SrTaSbO₆ (space group #216) / PBE / effective mass of electrons: 0.35 m0
Zn3Bi2S2Cl8 (space group C2/m) / PBE+D3(BJ) / effective mass of electrons: 0.76 m0
Mg₅Zn₂O₇ (space group #71) / PBEsol / effective mass of electrons: 0.31 m0
Al4P2AsSb (space group Pmm2), -2% biaxial strain in the (010) plane / r2SCAN (remark: doubtful) / effective mass of electrons: 0.27 m0
HfTiO4 (space group C2/m), +3% uniaxial strain along [010] / PBE / effective mass of electrons: 0.85 m0
Pb2CO3Br2 (space group P4/mbm), at 7.5 GPa / LAK / effective mass of electrons: 0.53 m0
LaLuTaNbO8 (space group P2), +2% biaxial strain in the (010) plane, other dimensions held / AM05 / effective mass of electrons: 2.45 m0
Mg4GeSiO8 (space group F-43m) / PBEsol+U / effective mass of electrons: 0.36 m0
TiSnS₄ (space group #119) / PBEsol (remark: doubtful) / effective mass of electrons: 0.52 m0
γ-Si3N4 (space group Fd-3m), -2.4% biaxial strain in the (001) plane / GFN1-xTB (tight binding) / effective mass of electrons: 1.02 m0 [experiment: Si3N4 (amorphous): electron mass = 0.5 m_e (film, approximate value)]
Cd₂ZnS₂Se (space group #44), +1% uniaxial strain along [100] / PBEsol / effective mass of electrons: 0.10 m0
CuPt-ordered In₀.₅Ga₀.₅P (space group #160), +1.5% biaxial strain in the (0001) plane, other dimensions held / PBEsol / effective mass of electrons: 0.05 m0 [experiment: In0.5Ga0.5P (partially ordered, R3m): electron mass = 0.08 m_e (film, from linear shift of interface free-electron to acceptor line in GaAs/In0.5Ga0.5P heterostructure, magneto-photoluminescence)]
Pb₂HfSnO₆ (space group #25), on the lattice of Pb2TiSnO6 / PBE / effective mass of electrons: 0.31 m0
AuAlS₂ (space group #164) / LAK / effective mass of electrons: 0.16 m0
In₅Ga₃Se₅S₃ (space group #6) / PBE+D3(BJ) / effective mass of electrons: 0.11 m0
Cs2PbSe3 (space group C2/m) / GLLB-SC (remark: doubtful) / effective mass of electrons: 2.23 m0
Sc₄Al₃N₇ (space group #166), -1.5% biaxial strain in the (0001) plane / PBEsol / effective mass of electrons: 0.33 m0
Ba₂TiSnO₆ (space group #123), +2% uniaxial strain along [001], other dimensions held / r2SCAN+rVV10 / effective mass of electrons: 0.39 m0
cubic RbPbI₃ / PBE / effective mass of electrons: 0.16 m0
YScInN₃ (space group #44), +5.4% shear strain between [001] and [100] / PBEsol / effective mass of electrons: 0.39 m0
Sr₂HfPbO₆ (space group #83) / PBE / effective mass of electrons: 0.34 m0
marcasite-type RuAs2 (space group Pnnm) / WC / effective mass of electrons: 0.81 m0
ordered Ge₀.₅Si₀.₅C (space group #156) / r2SCAN / effective mass of electrons: 0.36 m0
Sn3Ge3N8 (space group R-3m), +2.25% biaxial strain in the (0001) plane / PBEsol / effective mass of electrons: 0.10 m0
ordered In₀.₇₅Al₀.₂₅P (space group #215), -1.2% biaxial strain in the (001) plane / PBE / effective mass of electrons: 0.09 m0
BiSbO4 (space group Cmmm) / TPSS / effective mass of electrons: 0.37 m0
galena (PbS) (space group #225) / r2SCAN / effective mass of electrons: 0.17 m0 [experiment: electron mass = 0.16 m_e (halite)]
Mg₆N₂PSb (space group #123) / PBE+D3(BJ) (remark: doubtful) / effective mass of electrons: 0.24 m0
Si₂GeO₆ (space group #21), +1% biaxial strain in the (010) plane / r2SCAN / effective mass of electrons: 0.53 m0
CPH₆F, isolated sheet / PW91 (remark: doubtful) / effective mass of electrons: 0.75 m0
W2Mo2STe7 (space group Cm) / rev-vdW-DF2 / effective mass of electrons: 0.58 m0
Li₂TaSbO₆ (space group #146) / PBEsol / effective mass of electrons: 0.69 m0